{"formula": "ScZrRh2", "sg": "P4/mmm", "xc": "LDA", "density of states within about 0.2 eV of the Fermi level [states/eV per atom]": 0.719}
{"formula": "RhRuZrMg", "sg": "F4̄3m", "xc": "r2SCAN", "density of states within about 0.2 eV of the Fermi level [states/eV per atom]": 0.569, "mean Fermi velocity [10⁵ m/s]": 5.469, "Drude plasma energy (mean over directions) [eV]": 5.569, "resistivity times mean free path, ρλ (mean over directions) [10⁻¹⁶ Ω m²]": 9.482}
{"formula": "TaSnTiSe₆", "sg": "P3m1", "case": "biaxial ε_∥ = -1%, (101̄0) plane", "xc": "HSE06+D3(BJ)", "density of states within about 0.2 eV of the Fermi level [states/eV per atom]": 0.241, "energy relative to the unstrained cell [meV/atom]": 1.494, "mean in-plane stress, positive in tension [GPa]": -1.117}
{"formula": "PtV₂S₄Se₂", "sg": "P3m1", "xc": "LDA", "density of states within about 0.2 eV of the Fermi level [states/eV per atom]": 0.482, "spin polarisation near the Fermi level [%]": 36.00, "largest spin moment on one atom [μB]": 1.002}